Computed values

| compound | system | method | remark | energy gain on adsorption of an isolated atom, E(slab) + E(free atom) − E(adatom/slab) [eV] |
|---|---|---|---|---|
| a single Nb adatom on monolayer 1T-SnS2 | including any reaction with the surface | HSE06+D3(BJ)//r²SCAN+rVV10 | the same calculation in r2SCAN+rVV10 missed its lab check; it reacts with the surface, and a lower structure may well be missing | 5.89 |
| single Sb adatom on Ru(0001), with a quarter layer of O in hcp hollows (2×2) | without surface reaction | PBEsol | the same calculation in r2SCAN+rVV10 missed its lab check | 4.39 |
| single Ru adatom on clean Ge(100)-p(2×2) with buckled dimers | surface reactions not excluded | r²SCAN+rVV10 | this method missed its lab check; an atom lies within the surface; it reacts with the surface, and a lower structure may well be missing | 6.34 |
| isolated Au adatom on a 1T-PtSe2 monolayer | without surface reaction | rev-vdW-DF2 | the same calculation in r2SCAN+rVV10 missed its lab check | 1.47 |
| Sb/β-Si3N4(0001) (single adatom, clean surface) | without surface reaction | HSE06+D3(BJ)//r²SCAN+rVV10 | the same calculation in r2SCAN+rVV10 missed its lab check; the surface is metastable, as it has a lower form | 3.24 |
| isolated Au adatom on the bare InP(110) surface | without surface reaction | HSE06+D3(BJ)//r²SCAN+rVV10 | the same calculation in r2SCAN+rVV10 missed its lab check | 2.36 |
| isolated Mg adatom on Ti(0001) | without surface reaction | RPBE | the same calculation in r2SCAN+rVV10 missed its lab check; the slab's magnetism may be an artefact | 1.64 |
| lone rhenium adatom on the bare (-111) facet of monoclinic-phase HfO2 | without surface reaction | PBEsol | the same calculation in r2SCAN+rVV10 missed its lab check; rests on an intact structure that is metastable against reacting with the surface | 2.72 |
| a single Mg adatom on Si(111), with one CH3 on each top Si atom | unreacted with the surface | r²SCAN+rVV10 | this method missed its lab check | 0.11 |
| isolated Bi adatom on Ir(111) | without surface reaction | RPBE | the same calculation in r2SCAN+rVV10 missed its lab check | 3.64 |